Simulation summary

gas-phase dissociative ionization e⁻ + HfF2(NMe2)2 → HfF2(NMe2)⁺ + NMe2 + 2 e⁻
functional: B2GP-PLYP-D3(BJ)//ωB97X-D3(BJ)
remark: not checked against measurements
thermodynamic energy threshold E$_{thr}$ at 0 K: 10.91 eV

the gas-phase dissociative electron attachment e⁻ + TiH3Cl → TiH2Cl⁻ + H
functional: B2GP-PLYP-D3(BJ)//ωB97X-D3(BJ)
remark: not checked against measurements
thermodynamic energy threshold E$_{thr}$ at 0 K: 0.78 eV

ionizing collision of an electron with a free SiOCl(OH) molecule producing SiCl(OH) + O⁺ + 2e
functional: B2GP-PLYP-D3(BJ)//ωB97X-D3(BJ)
remark: not checked against measurements
thermodynamic energy threshold E$_{thr}$ at 0 K: 19.18 eV

gas-phase ion-pair formation e⁻ + GaMe2(NSi2H6) → GaMe2⁺ + NSi2H6⁻ + e⁻
functional: CCSD(T)//ωB97X-D3(BJ)
remark: not checked against measurements
thermodynamic energy threshold E$_{thr}$ at 0 K: 7.38 eV